{"formula": "Cd4 Fe1 O1 Se4", "sg": "I-4, no. 82", "case": "(1 0 0) face, 13.6 Å slab", "xc": "HSE06 hybrid DFT", "magnetic moment [μB per atom]": 0.40}
{"formula": "BaLaVO₄ (barium lanthanum vanadium oxide)", "sg": "Cmcm, no. 63", "xc": "r2SCAN meta-GGA", "magnetic moment [μB per atom]": 0.29}